DFT results

compound; space group; system; theory; result
rhombohedral Bi4SnLa8Te3; R-3m; -; r2SCAN+SOC; density of states within about 0.4 eV of the Fermi energy 0.348 states/eV per atom
monoclinic MoV6; C2/m; (100) surface plane, t_film = 13.3 Å; r2SCAN+SOC; density of states within about 0.2 eV of the Fermi energy 1.375 states/eV per atom
triclinic Al3CuY3; P-1; neutral Cu-on-Al antisite defect (next to 3 Cu), 28-atom cell, chemical potentials of the pure elements; PBEsol; defect formation enthalpy ΔHf 0.81 eV
Ge5Si2C; Pm; Al substituting for Ge (site 4 of 5), 2.5% Al; r2SCAN; "lattice constant a 6.533 angstrom; b-axis length 3.781 angstrom; c lattice constant 6.599 angstrom; average nearest-neighbor distance at the 4-coordinate dopant site 2.402 angstrom; relative variation of the volume per atom 0.131 %"